Simulation summary

transition-state theory on RPBE//r²SCAN+rVV10 run on clean GaN(0001)-2×2 with Ga adatoms, reaction GaCl3(g) → GaCl2* + Cl* (dissociative adsorption; GaCl2 goes to the Ga adatom and Cl to the Ga rest atom) at an adatom and the nearest rest atom (bare Ga and bare Ga), 1.05 nm² cell (remark: r2SCAN+rVV10 missed its lab check on barriers; the saddle may be that of another motion) finished: log10 of the rate constant of crossing the barrier in s⁻¹ (from the adsorbed state, 700 °C) = 10.6, log10 of the rate constant of crossing the barrier in s⁻¹ (from the adsorbed state, 900 °C) = 10.9, log10 of the rate constant of crossing the barrier in s⁻¹ (from the adsorbed state, 1100 °C) = 11.2